Computed values

Compound	Theory	Remark	Drude plasma energy ħω_p averaged over directions [eV]	Direction-averaged ρλ [10⁻¹⁶ Ω m²]
D022 NbPd₃	r²SCAN	doubtful: the differences between the cells may be largely numerical noise or rounding	4.544	13.31